{"compound": "diamond-cubic germanium", "system": "substitutional Pt dopant (Pt(Ge)), 1 in 32", "method": "GFN1-xTB (tight binding)", "calculated gap between filled and empty levels [eV]": 0.000}